DFT results

PET-OMAD-S+D3(BJ) (machine-learned potential) predicts that CdS₃SeZn₃ (space group Cm) has a wavenumber of the lowest-lying optical phonon at the Brillouin zone centre (negative if imaginary) of 44.75 cm-1.

r²SCAN gives Hg₃Mg₃S₄Se₂ (space group P3m1) a wavenumber of the lowest-lying optical phonon at the Brillouin zone centre (negative if imaginary) of 18.05 cm-1.

SOGGA predicts that As₃Ga₃InSb (space group P3m1) has a wavenumber of the lowest-lying optical phonon at the Brillouin zone centre (negative if imaginary) of 34.22 cm-1.

PET-OMat-S+D3(BJ) (machine-learned potential) predicts that GaIn₃Te₄ (space group P3m1) has a wavenumber of the lowest-lying optical phonon at the Brillouin zone centre (negative if imaginary) of 19.10 cm-1.

MACE-MPA-0 (machine-learned potential) gives Ru₃V (space group Pm3̄m) a wavenumber of the lowest-lying optical phonon at the Brillouin zone centre (negative if imaginary) of 93.41 cm-1.

PBEsol gives CoHf₆S₂ (space group P6̄2m) a wavenumber of the lowest-lying optical phonon at the Brillouin zone centre (negative if imaginary) of 79.41 cm-1.

SevenNet-l3i5 (machine-learned potential) predicts that BCd₂F₂KO₃ (space group R32) has a wavenumber of the lowest-lying optical phonon at the Brillouin zone centre (negative if imaginary) of -64.26 cm-1.

r²SCAN predicts that CuMg₃Si₂Y₃ (space group P6̄2m) has a wavenumber of the lowest-lying optical phonon at the Brillouin zone centre (negative if imaginary) of 116.5 cm-1.